First-principles data

optB86b-vdW gives a van der Waals stack of two oppositely oriented ZrSe2 monolayers in the AbC AcB arrangement (-4% equibiaxial strain, bottom-up stacking notation, uppercase anions) (remark: not checked against measurements; rough, as the gap is nearly or fully closed; sensitive to the choice of valence shells) a d_int (distance between the layers' facing atomic planes) of 3.061 Å.

r2SCAN+rVV10 gives an antiparallel bilayer of boron phosphide on MoS2 in AbA Ba stacking (sites lettered from the bottom, anions in capitals, strained to a common lattice) (remark: not checked against measurements) a d_int (distance between the layers' facing atomic planes) of 3.535 Å, a potential step (top vacuum minus bottom vacuum) of 122.8 mV, a rigid-layer shear mode frequency of 11.2 1/cm, an interlayer breathing frequency ω_LB in the rigid-layer model of 52.9 1/cm and an electron transfer from the bottom layer to the top layer of -5.43 ×10¹² cm⁻².

rev-vdW-DF2 predicts that double-layer α-In2Se3 with an AcBbA lower layer (4-fold side up) and a BcCaB upper layer (4-fold side down) (4 GPa pressure applied perpendicular to the layers, first letter is the lowest site, anion sites in capitals) (remark: not checked against measurements; a layer's own planes slip at some shifts, so it may keep its form only by symmetry; sensitive to the choice of valence shells) has a d_int (distance between the layers' facing atomic planes) of 2.562 Å.

DFT (LDA) gives a van der Waals stack of two oppositely oriented PtS2 monolayers in the AbC AcB arrangement (1 GPa pressure applied perpendicular to the layers, first letter is the lowest site, anion sites in capitals) (remark: not checked against measurements) a d_int (distance between the layers' facing atomic planes) of 2.532 Å, a potential step (top vacuum minus bottom vacuum) of 155.7 mV, a rigid-layer shear mode frequency of 25.5 1/cm, an interlayer breathing frequency ω_LB in the rigid-layer model of 40.2 1/cm and an avg. ESP at upper-layer atoms minus avg. ESP at lower-layer atoms of 144.6 mV.

DFT (LDA) gives the WSi2N4/WSi2N4 bilayer at 0° twist in AbBcBbA BcCaCcB registry (anion positions in capital letters, lowest atomic plane first) (remark: not checked against measurements) a d_int (distance between the layers' facing atomic planes) of 3.004 Å, a potential step (top vacuum minus bottom vacuum) of 138.7 mV, a rigid-layer shear mode frequency of 14.1 1/cm, an interlayer breathing frequency ω_LB in the rigid-layer model of 23.2 1/cm and an avg. ESP at upper-layer atoms minus avg. ESP at lower-layer atoms of 135.1 mV.

optB86b-vdW predicts that a van der Waals stack of two oppositely oriented PtSe2 monolayers in the AbC AcB arrangement (anion positions in capital letters, lowest atomic plane first) (remark: not checked against measurements; sensitive to the choice of valence shells) has a d_int (distance between the layers' facing atomic planes) of 2.812 Å.

rev-vdW-DF2 gives a parallel bilayer of BN in Ab Bc stacking (under a vertical pressure of 2 GPa, sites lettered from the bottom, anions in capitals) (remark: not checked against measurements; sensitive to the choice of valence shells) a d_int (distance between the layers' facing atomic planes) of 3.131 Å.

DFT (LDA) predicts that an antiparallel bilayer of SnS2 on HfS2 in AbC AcB stacking (sites lettered from the bottom, anions in capitals, strained to a common lattice) (remark: not checked against measurements) has a d_int (distance between the layers' facing atomic planes) of 2.811 Å, a potential step (top vacuum minus bottom vacuum) of 28.5 mV, a rigid-layer shear mode frequency of 18.8 1/cm and an interlayer breathing frequency ω_LB in the rigid-layer model of 35.5 1/cm.